We ran PBEsol ΔSCF on r2SCAN+rVV10 geometries on a surface Hf atom (bonded to 6 O, and to F of the adsorbate; 1.0 Å below the adsorbate-free surface's top heavy atom) beside reacted SiF4 (split into F3Si (on Hf and O) and F (on Hf)) on pristine monoclinic HfO2(001) (at a coverage of 0.95/nm²) (remark: its lab check passed, but had no case like this; the surface is metastable, as it has a lower form; other products may be lower; less sure for a transition metal in a compound) and found that its core-level Hf 4f7/2 binding-energy shift (relative to the substrate's own line) is 0.00 eV.
When a Hf atom (bonded to 4 N, and to O of the surface) of intact adsorbed Hf(NMe2)4 on clean bixbyite In2O3(111) surface (at a coverage of 0.56/nm²) is calculated with PBEsol ΔSCF on r2SCAN+rVV10 geometries (remark: not checked against measurements; less sure for a transition metal in a compound), the core-level Hf 4f7/2 binding-energy shift (relative to Hf bonded to 4 N in gaseous Hf(NMe2)4) is 0.72 eV.
We ran r2SCAN ΔSCF on r2SCAN+rVV10 geometries on a Hf atom (bonded to 4 N, and to 2 Pd of the surface) of intact adsorbed Hf(NMe2)4 on bare Pd(111) (coverage 0.95 per nm²) (remark: not checked against measurements; less sure for a transition metal in a compound) and found that its core-level Hf 4f7/2 binding-energy shift (relative to Hf bonded to 4 N in gaseous Hf(NMe2)4, after adding the adsorbate-free surface's work function) is 0.25 eV, its initial-state part of the Hf 4f7/2 shift (relative to Hf bonded to 4 N in gaseous Hf(NMe2)4, after adding the adsorbate-free surface's work function) is 2.31 eV and its final-state (screening) part of the Hf 4f7/2 shift (relative to Hf bonded to 4 N in gaseous Hf(NMe2)4, after adding the adsorbate-free surface's work function) is -2.06 eV.
When a Hf atom (bonded to 4 I, and to O of the surface) of intact adsorbed HfI4 on amorphous Si2N2O (NH2: 1.7 nm⁻², OH: 3.4 nm⁻², NH: 3.4 nm⁻²) (at a coverage of 0.85/nm²) is calculated with PBEsol ΔSCF on r2SCAN+rVV10 geometries (remark: not checked against measurements; one small patch, and a learned potential made the glass; the surface is metastable, as it has a lower form; a bond of the surface opens; less sure for a transition metal in a compound), the core-level Hf 4f7/2 binding-energy shift (relative to Hf bonded to 4 I in gaseous HfI4) is -2.22 eV.